Simulation summary

Q: What does PBEsol give for α-In2Se3-type monolayer Al2SSe2 (Se-Al-S-Al-Se, bottom to top) (in a form with sixfold metals and the middle anion off-centre, on the polar form's lattice) (remark: not checked against measurements)?
A: The energy relative to the polar phase is 130.18 meV per 5-atom cell.